Computed values

Task: estimate the r2SCAN+U result for WTeO6 [#74].
Answer: G 106 GPa and modulus of elasticity in tension 252 GPa

Q: What does hybrid DFT (HSE06) give for AlPtRuTa2Sb [#160]?
A: The theoretical smallest direct gap is 1.24 eV and the theoretical band gap including spin-orbit coupling is 1.22 eV.

Task: estimate the DFT (r2SCAN) result for Ni3CoSr4B4N4 [#111].
Answer: compression modulus 120 GPa

Task: estimate the r2SCAN+U result for TiAl2MgO6 [#146].
Answer: crystal density 3.96 g/cm^3 and ΔE vs. competing phases 43 meV/atom

Q: What does DFT (r2SCAN) give for Ti5Si2Te2 [#64]?
A: The compression modulus is 109 GPa.

Task: estimate the DFT (r2SCAN) result for Al4Co5P2 [#164].
Answer: formation energy -0.42 eV/atom

Q: What does DFT (r2SCAN) give for Au4YCs [#191]?
A: The formation energy is -0.59 eV/atom.

Q: What does r2SCAN+rVV10 give for the Ge3AsTe4 (100) surface [#44]?
A: The work function φ is 4.46 eV.